* BaZnAl4Si2 in R-3m: DFT (r2SCAN) shear modulus 40 GPa, Young's modulus 99 GPa
* CsAsSe2 in P2_1/c: DFT (r2SCAN) shear modulus 8 GPa, Young's modulus 21 GPa
* TiAs (titanium arsenide) in P6_3/mmc: DFT (r2SCAN) shear modulus 79 GPa, Young's modulus 197 GPa
* Na5Ta12N20 in C2/m: DFT (r2SCAN) shear modulus 107 GPa, Young's modulus 265 GPa
* CoHfO3 in R-3: r2SCAN+U shear modulus 62 GPa, Young's modulus 167 GPa
* Hf3SbS in P4/nmm: r2SCAN+D4 shear modulus 58 GPa, Young's modulus 144 GPa
* Mn3Fe in Pmmm: DFT (r2SCAN) shear modulus 55 GPa, Young's modulus 136 GPa
* Ir6ZnAl5 in P-3m1: DFT (r2SCAN) shear modulus 137 GPa, Young's modulus 348 GPa
* Ni9Sn4Te8 in P6_3/mmc: DFT (LDA) shear modulus 44 GPa, Young's modulus 113 GPa
* Er2Pd6Be in Fm-3m: DFT (r2SCAN) shear modulus 35 GPa, Young's modulus 99 GPa
* MgTaIrZn in F-43m: DFT (r2SCAN) shear modulus 65.1 GPa, Young's modulus 174 GPa
* LiSrCaZnPN4 in P21: DFT (r2SCAN) shear modulus 48 GPa, Young's modulus 120 GPa
* Rb2Hf2O5 in C2/m: DFT (r2SCAN) shear modulus 25 GPa, Young's modulus 66 GPa
* RbNaTiGeO5 in Aem2: DFT (r2SCAN) shear modulus 30 GPa, Young's modulus 77 GPa
* CsC7Bi3 in Pc: r2SCAN+rVV10 shear modulus 32 GPa, Young's modulus 79 GPa
* Li4SrCa3Al4N8 in P1: DFT (r2SCAN) shear modulus 90 GPa, Young's modulus 213 GPa
* Ba2La2Cu5Au in P-3m1: DFT (r2SCAN) shear modulus 8 GPa, Young's modulus 23 GPa
* Ru3OsP4 in Pm: DFT (r2SCAN) shear modulus 100 GPa, Young's modulus 259 GPa
* Ta2InC in P6_3/mmc: DFT (r2SCAN) shear modulus 111 GPa, Young's modulus 278 GPa
* RbSc7Ta2B16O2 in P2/m: r2SCAN+rVV10 shear modulus 175 GPa, Young's modulus 407 GPa
* Pd2CuAg in P4/mmm: r2SCAN+rVV10 shear modulus 44 GPa, Young's modulus 122 GPa
* BaAl4O7 in Pnma: DFT (r2SCAN) shear modulus 35 GPa, Young's modulus 81 GPa
* CaPbMg14Te16 in P-4m2: DFT (r2SCAN) shear modulus 9 GPa, Young's modulus 25 GPa
* BiMgTaO6 in P4_2nm: DFT (r2SCAN) shear modulus 82 GPa, Young's modulus 211 GPa